Formula & Symmetry & System & Method & Remark & Result \\
\hline
pseudomorphic Ag overlayer on Pd(100) & - & 3 monolayers & r2SCAN+rVV10 & the slab's magnetism may be an artefact & work function 4.39 eV; shortest distance between the first layer and substrate Pd atoms 2.82 angstrom; atoms-in-molecules (AIM) charge per atom of the first layer 0.07 e; magnitude of the topmost atomic layer's Hirshfeld magnetic moment per atom (spin only) 0.00 μ_B; E$_{d}$ − E$_{F}$ of the surface layer -4.45 eV \\
clean InN(11-20) & - & reaction Zn (adatom) + In (top layer) → Zn (top layer) + In (adatom) (incorporation of an adatom), 1.40 nm² cell & rev-vdW-DF2//r2SCAN+rVV10 & not checked against measurements & reaction energy for incorporation (negative = exothermic) -0.46 eV \\
an isolated pair of neutral K and Bi atoms & - & lowest electronic state found, classical scattering by the repulsive part of the potential, by centre-of-mass energy & scalar-relativistic MP2 & not checked against measurements & momentum transfer cross-section σ$_{mt}$ at a collision energy of 100 eV 5.16 Å²; momentum transfer cross-section σ$_{mt}$ at a collision energy of 300 eV 3.09 Å²; momentum transfer cross-section σ$_{mt}$ at a collision energy of 1000 eV 1.62 Å²; momentum transfer cross-section σ$_{mt}$ at a collision energy of 3000 eV 0.832 Å² \\
amorphous In-Ga-Zn oxide (In:Ga:Zn = 3:1:1) & - & O atom (bonded to 3 In and 1 Zn; 3.72 Å from the defect) at interstitial H (charge +1; as a hydroxyl; nearest metals In at 2.6 Å, In at 2.6 Å, In at 3.0 Å, Ga at 3.2 Å and In at 3.8 Å) & LAK on r2SCAN geometries & such values missed their lab check; a learned potential made the glass & oxygen-17 quadrupolar coupling C_Q -1.94 MHz \\
3C-CSi & F$\bar{4}$3m & P$_\text{C}$, net charge +1 per defect, number density 1 x 10^20/cm^3, scattering by free charge carriers excluded & PBEsol (partly with r2SCAN force constants) + T-matrix and Boltzmann transport & the same calculation in r2SCAN missed its lab check on dopants that give free carriers; the defect's scattering is probably a little low; may not be converged in the phonon mesh & κ$_{L}$ reduction at 300 K 38 %; defect-induced thermal resistivity at 300 K 1.3 m K/kW \\
wurtzite GaN co-doped with Ca (16.7% of cation sites) and Zr (16.7% of cation sites) & - & cell and ions relaxed to zero stress, single Ga$_{32}$Ca$_{8}$Zr$_{8}$N$_{48}$ SQS cell & r2SCAN+rVV10 & - & mean Born effective charge of Ga, ⊥ c 2.73 e; average Born effective charge of Ga, ∥ c 2.81 e; mean Born effective charge of Ca, ⊥ c 2.19 e; average Born effective charge of Ca, ∥ c 2.31 e; mean Born effective charge of Zr, ⊥ c 3.81 e; average Born effective charge of Zr, ∥ c 4.11 e \\
Ru(0001) (clean surface) & - & surface Ru atom (bonded to H and 9 Ru, and to C of the adsorbate; 0.1 Å above the adsorbate-free surface's top heavy atom) beside the adsorbed product of the step OMe* → H2C=O* + H* (earlier: OMe is adsorbed alone), θ = 0.99 nm⁻² & PBEsol ΔSCF on r2SCAN+rVV10 geometries & the product may have lower forms & Ru 3d5/2 XPS peak position on a Fermi-referenced binding-energy scale calibrated with one measured line 279.68 eV; XPS chemical shift of Ru 3d5/2 from the substrate component -0.31 eV \\
gas-phase reaction Ti(OH)(OMe)3 → Ti(OMe)3 + OH & - & - & a collision-limit estimate on CCSD(T)//PBE0-D3(BJ) & not checked against measurements & upper bound on log10(k∞/s⁻¹) at 200 °C -29.3; upper bound on log10(k∞/s⁻¹) at 300 °C -20.9; upper bound on log10(k∞/s⁻¹) at 400 °C -14.9 \\
bare Cu(111) slab & - & reaction Ru(tmm)(CO)3 → Ru(tmm)(CO)2* + CO* (Ru(tmm)(CO)3 = tricarbonyl(trimethylenemethane)ruthenium) at a full inhibitor layer of butanethiol (bound by BuSH → C4H9S* + ½ H2; 6.1 per nm²), 1.48 nm² supercell & optB88-vdW//r2SCAN+rVV10 & not checked against measurements; a structure isn't fully relaxed; a surface atom is drawn up, over an unknown barrier; from a constrained structure, not a true saddle; the inhibitors move aside, over an unknown barrier & transition-state energy referenced to the reactants at infinite separation 3.43 eV; activation barrier from the adsorbed state 3.86 eV; inhibitor-induced shift in transition-state energy (inhibited minus uninhibited surface, each at its best site) 3.47 eV \\
CaF2-type CoSi$_{2}$ & - & DFT-r2SCAN optimised crystal structure & DFT-r2SCAN & - & G/A (ballistic) across (001) 0.790 ×10¹⁵ S/m²; G/A (ballistic) across (110) 0.799 ×10¹⁵ S/m²; G/A (ballistic) across (111) 0.826 ×10¹⁵ S/m² \\
cyclo-CCHCHCHCH_ads at the Ni/Si-terminated NiSi(111) surface & - & - & optB88-vdW//rev-vdW-DF2 & the same calculation in rev-vdW-DF2 missed its lab check & E$_{f}$ (vs. CH$_{4}$(g), H$_{2}$(g)) 5.22 eV \\
gallium arsenide GaAs & F$\bar{4}$3m & ordered Si-for-Ga substitution (1 per 8 Ga sites), neutral Ga$_{7}$SiAs$_{8}$ supercell, space group F$\bar{4}$3m, uniaxial tension along [111], all other stress components relaxed & DFT-r2SCAN & on a coarse k-mesh that may miss the band edges & bandgap between the highest occupied and lowest unoccupied states at the maximum of the r2SCAN stress–strain curve (zero if the guest species contributes free carriers) 0.00 eV \\
monoclinic HfO2 & P21/c & vanadium (V, which isn't a vacancy) on Hf's site, net spin 1 μB at charge 0 and 2 μB at charge -1 & HSE06 + one-dimensional multiphonon theory & from an extrapolated curve; depends on where the coupling is taken; such values missed their lab check badly, and real capture can be far faster & direct multiphonon electron capture cross-section at 300 K, charge state 0 1.1e-22 cm²; direct multiphonon electron capture cross-section at 150 K, charge state 0 1.3e-23 cm²; direct multiphonon electron capture cross-section at 450 K, charge state 0 1.4e-21 cm²; electron trapping coefficient at 300 K via direct multiphonon emission, trap charge state 0 prior to capture 1e-15 cm³/s; E$_{σ}$ for electron capture near 300 K, initial charge state q = 0 0.14 eV \\
a parallel bilayer of SnS2 on GaSe in AbbA CaB stacking & - & sites lettered from the bottom, anions in capitals, strained to a common lattice & rev-vdW-DF2 with spin-orbit coupling & not checked against measurements & energy of the top of the valence band measured from the vacuum level on the upper side, at 0.24 of the distance from Γ to K -6.024 eV; share of the VBM partial charge density in layer 1 from the bottom 90 %; share of the VBM partial charge density in layer 2 from the bottom 10 %; conduction band edge at M with respect to the vacuum level above the slab -5.564 eV; share of the CBM partial charge density in layer 1 from the bottom 2 %; share of the CBM partial charge density in layer 2 from the bottom 98 % \\
Mo(110) (clean surface) & - & F atom (bonded to Si) of intact adsorbed SiF4, θ = 0.89 nm⁻² & RPBE ΔSCF on r2SCAN+rVV10 geometries & not checked against measurements; at best metastable, as a reacted form is lower & BE(F 1s) + Φ(adsorbate-free surface) − BE(F 1s, F bonded to Si in SiF$_{4}$ gas) -4.06 eV \\
gallium nitride GaN & - & Pd$_\text{Ga}$ & DFT-HSE06 & - & zero-phonon line energy E$_{ZPL}$ for capture of a hole by the defect with charge -1 2.06 eV; d$_{FC}$ (hole capture, initial charge state -1) 0.54 eV; average phonon energy for hole capture in charge state -1 59 meV; lower bound on the Huang–Rhys factor S for hole capture in charge state -1 9.1; classical activation energy for non-radiative capture of a hole by the defect with charge -1 1.08 eV; free-to-bound emission peak (radiative hole capture, initial q = -1) 1.52 eV \\
a free-standing (111) film of 3 cation layers cut from monoclinic (P21/c) ZrO2 & - & with 4 H2O taken up on each face per 49 Å² cell & r2SCAN+rVV10 & not checked against measurements & surface stress σ$_{s}$ parallel to the 7.33 Å side of the cell (+ tensile, − compressive) 1.21 N/m; surface stress ⊥ 7.33 Å cell edge (+ tensile, − compressive) -0.57 N/m; magnitude of the surface shear stress along the 7.33 Å cell edge 0.46 N/m \\
CH3CNC(CH2)CH2/θ-CuAl2(001) (Al-terminated) & - & - & rev-vdW-DF2 & - & q$_{ads}$ (Bader) -2.82 e; ΔWF on adsorption, 1.46 nm² per adsorbate -0.13 eV; maximum harmonic vibrational wavenumber of the adsorbate 3071 cm⁻¹ \\
Cl atom loss from gaseous SbClBr$_{2}$ to form SbBr$_{2}$ & - & - & PBE0-D3(BJ)//ωB97X-D3(BJ) & not checked against measurements & dissociation energy at 0 K 3.29 eV \\
a-SiO$_{2}$ terminated by OH at an areal density of 4.1 nm⁻² & - & band of the C-H stretch of CH bonded to two C and Hf (5 modes per cell) at the reacting site after the step O-H* + O-Hf(C5H5)(NMe2)2* → (O)2Hf(C5H5)(NMe2)* + HNMe2 (earlier: HfCp(NMe2)3 binds at O-H and loses NMe2 as HNMe2), cell area 1.5 nm² & DFT-PBEsol & not checked against measurements; one small patch, and a learned potential made the glass; the product may have lower forms; rough, from few k-points & infrared intensity per cell, sum of the two in-plane polarizations 15 km/mol \\
Ir & Fm$\bar{3}$m & Al–Al solute pair (both atoms on Ir lattice sites), supercell size: 108 sites & DFT-r2SCAN & this method missed its lab check on indium's pairs in Cu and Ag & binding energy E$_{b}$ in the most energetically favorable arrangement identified (positive values indicate attraction) -0.063 eV \\
wurtzite-structure AlN with 8.33% of its cation sites occupied by Nd & - & 0 GPa, Al$_{44}$Nd$_{4}$N$_{48}$ quasirandom supercell, single configuration, one polar domain & DFT (LDA) & the same calculation in r2SCAN+rVV10 missed its lab check & piezoelectric coefficient d$_{33}$ 7.5 pm/V; piezoelectric coefficient d$_{31}$ -3.3 pm/V; piezoelectric coefficient d$_{15}$ -4.4 pm/V; d33,f (clamped film, along c) 5.18 pm/V \\
(Al, F) co-substituted perovskite CaTiO$_{3}$ (1 Al on Ti sites and 1 F on O sites per 8 formula units) & - & lowest-energy configuration found, zero stress, space group P1, pseudocubic axes with a ≤ b ≤ c & DFT-PBEsol & not checked against measurements & lattice parameter a 3.779 angstrom; lattice parameter b 3.792 angstrom; unit cell parameter c 3.818 angstrom; formula-unit volume 54.70 Å3; average cation–anion–cation bond angle between linked octahedra 154.1 °; maximum deviation from 90° of the angles between lattice vectors 1.1 ° \\
the gas-phase dissociative electron attachment e⁻ + SiMe3(NEt2) → SiMe2(NEt2)⁻ + CH3 & - & - & B2GP-PLYP-D3(BJ)//ωB97X-D3(BJ) & not checked against measurements & thermochemical threshold E$_{th}$(0 K) 2.99 eV \\
lone Co adatom on an Al-doped Co(0001) surface (1/4 of top-layer sites substituted) & - & - & transition-state theory on RPBE & not checked against measurements; the added element's arrangement is assumed & site-to-site jump frequency per path along the easiest direction at 25 °C 33 s⁻¹; site-to-site jump frequency per path along the easiest direction at 100 °C 5200 s⁻¹; site-to-site jump frequency per path along the easiest direction at 250 °C 1.7e+06 s⁻¹; site-to-site jump frequency per path along the easiest direction at 400 °C 4.1e+07 s⁻¹ \\
cubic O$_{3}$Sc$_{2}$ & - & B$_\text{O}$ & DD-RSH-CAM & an unsure finite-size correction & emission FWHM at 300 K for hole capture in charge state +4 0.71 eV \\
model native oxide of Cu: Cu$_{2}$O(100), bridging OH coverage 5.6 per nm² & - & reaction Ru(acac)2(CO)2 → Ru(acac)2(CO)* + CO (Ru(acac)2(CO)2 = bis(acetylacetonato)dicarbonylruthenium), surface cell area 1.43 nm², p = 10 Pa & transition-state theory on optB88-vdW//r2SCAN+rVV10 & r2SCAN+rVV10 missed its lab check on sticking probabilities; with estimated vibrations & log k (base 10, k in s⁻¹) for the surface reaction from the adsorbed state at 250 °C -2.9 \\
O vacancy with added N near the amorphous SiO$_{2}$/amorphous InGaZnO$_{4}$ interface (model 2) & - & within non-crystalline InGaZnO$_{4}$, 2.3 Å from interface no. 1 & HISS & one site in one model; includes a wider rearrangement of the stack; an unsure charge correction; the same calculation in HSE06 missed its lab check & ε(+3/+2) − E$_{VBM}$, a-InGaZnO$_{4}$ 1.36 eV \\
amorphous oxide with a metal composition of In:Ga:Zn = 1:3:6 & - & Zn atom (bonded to 4 O; 2.79 Å from the defect) at an O vacancy holding one H (charge -1; as H on metal; the missing O was bonded to 1 In and 2 Zn; nearest metals Zn at 1.8 Å, In at 2.1 Å, Zn at 2.8 Å, Zn at 2.8 Å and Zn at 3.0 Å) & LAK on r2SCAN geometries & such values missed their lab check; a learned potential made the glass; it may ionize in a larger cell; metals trap two of the electrons, and in HSE06 such forms are almost never as stable as charge +1 & ⁶⁷Zn NMR quadrupolar coupling parameter C_Q 17.6 MHz \\
amorphous GaZnO_x (Ga/Zn = 1/1) & - & O vacancy (charge +1; the missing O was bonded to 2 Ga and 1 Zn; nearest metals Zn at 1.5 Å, Ga at 1.8 Å, Ga at 3.0 Å, Ga at 3.1 Å and Ga at 3.3 Å) & DFT-HSE06 & not checked against measurements; a learned potential made the glass & energy relative to the average of the two neighboring charge states (positive if this form is never stable) 0.76 eV \\
amorphous oxide with a metal composition of In:Ga:Zn = 3:2:1 & - & Ga atom (bonded to 6 O; 3.31 Å from the defect) at interstitial H (charge -1; as H on metal; nearest metals Ga at 1.6 Å, In at 2.5 Å, In at 2.7 Å, Ga at 3.2 Å and Ga at 3.3 Å) & LAK on r2SCAN geometries & such values missed their lab check; a learned potential made the glass; usually not the lowest form at this charge; includes a lasting rearrangement of the glass & ⁷¹Ga quadrupole coupling C_Q (eQV_zz/h) 9.8 MHz \\
gaseous Ge(nacnac)2 & - & nacnac: N,N'-dimethyl-2,4-pentanediiminato & PBE0-D3(BJ) & a ground state's spin is unsure & d_Ge-N (central atom-ligand bond) 1.814 angstrom; IAO atomic charge at the Ge centre 1.36 e; net atomic charge of the central germanium atom by Bader partitioning 2.24 e \\